Simulation summary

## wurtzite AlN (space group P63mc, no. 186), point defect Ni_Al, charge -1, spin 1, about Cs symmetry, nucleus: Ni with 4 N at 2.01 to 2.03 Å, part of the defect and with the most spin
PBEsol on HSE06 geometries results
remark: transition-metal guests' couplings missed their lab check; much of the isotropic part may be the PAW potential's error; the orbital term is left out, and may be large
Fermi contact term for ⁶¹Ni: 36.0 MHz